First-principles data

CuGeO3 (P21/c), (10-2) surface, ending in O over CuGeO, from the bulk band edges
functional: HSE06
ionization potential: 7.9 eV

sinoite (disilicon dinitride oxide), vacancy on the Si sublattice adjacent to H at an interstitial site (V_Si–H_i)
functional: HSE06
remark: the host may rearrange around v_Si–H_i(+1); shallow levels aren't counted
highest stable charge: 1 e

HgCd3Cl8 (R-3m), Li on Cd's site
functional: r²SCAN+rVV10 with HSE06 band edges
remark: further charges may be stable
zero phonon line (electron capture at charge 0): 2.56 eV
relaxation energy (electron capture at charge 0): 1.62 eV
mean phonon energy (electron capture at charge 0): 26 meV
lower bound on the Huang Rhys factor (electron capture at charge 0): 62.8
classical barrier to nonradiative capture (electron capture at charge 0): 0.14 eV
emission peak if radiative (electron capture at charge 0): 0.94 eV

LiWSbO6 (Pbcn, No. 60), (130) face, terminated by a half layer of O over a half layer of O and O, from the bulk band edges
functional: HSE06
ionization potential: 9.4 eV